Simulation summary

W2TaCN2 [P3m1]; r2SCAN; DOS within ~0.2 eV of E_F 0.322 states/eV per atom
Sr2IrO4 [I4/mmm]; BLYP; DOS within ~0.2 eV of E_F 0.534 states/eV per atom
WRu2Al6 [Fmmm]; r2SCAN; DOS within ~0.2 eV of E_F 0.685 states/eV per atom
Ga3BN3P [Cm], with the lattice vectors of Al3BN3P; PBEsol; DOS within ~0.2 eV of E_F 0.039 states/eV per atom
W2NiCoP4 [P-3m1], pressure: 1.5 GPa; LAK; DOS within ~0.2 eV of E_F 0.300 states/eV per atom
InGa3PNBi2 [Pmm2]; PBEsol; DOS within ~0.2 eV of E_F 0.226 states/eV per atom
In2CoNi2Pd [Cmmm], with the lattice vectors of PdNi2AgIn2; PBEsol; DOS within ~0.2 eV of E_F 1.099 states/eV per atom; spin polarisation in the vicinity of the Fermi level -59.10 %; largest atomic spin magnetic moment 2.138 Bohr magnetons
Sr4Zn3Ga [Pmm2]; v2-sregTM; DOS within ~0.2 eV of E_F 0.844 states/eV per atom
Ni2Cu [P-3m1], +1.5% biaxial strain in the (0001) plane; LDA; DOS within ~0.2 eV of E_F 1.369 states/eV per atom; Fermi velocity averaged over the Fermi surface 2.417 10⁵ m/s; spin polarisation in the vicinity of the Fermi level -65.75 %; largest atomic spin magnetic moment 0.438 Bohr magnetons; M_orb for the most magnetic atomic species 0.038 Bohr magnetons; strain energy 6.106 meV per atom
V2W5 [I4/mmm], with the lattice vectors of Nb5V2; r2SCAN; DOS within ~0.2 eV of E_F 0.591 states/eV per atom
AgPd5AlGa [I4mm]; AM05; DOS within ~0.2 eV of E_F 0.374 states/eV per atom
Ca6Zn2N [Fm-3m], on the lattice of Ca6Mg2N; r²SCAN+rVV10 (remark: doubtful); DOS within ~0.2 eV of E_F 0.725 states/eV per atom
NbSn2Se2S4 [C2/m], +0.75% biaxial strain in the (001) plane; HSEsol; DOS within ~0.2 eV of E_F 0.173 states/eV per atom
Sn4Pd2Sc3 [P-6]; rev-vdW-DF2; DOS within ~0.2 eV of E_F 0.765 states/eV per atom
Fe3Cr [P-6m2]; BLYP; DOS within ~0.2 eV of E_F 1.440 states/eV per atom; Fermi velocity averaged over the Fermi surface 2.575 10⁵ m/s; energy relative to the R-3m phase 134.7 meV per atom
Ni3Pt2Y3 [P-62m], with the lattice vectors of Y3Pt2Au3; BEEF-vdW; DOS within ~0.2 eV of E_F 0.807 states/eV per atom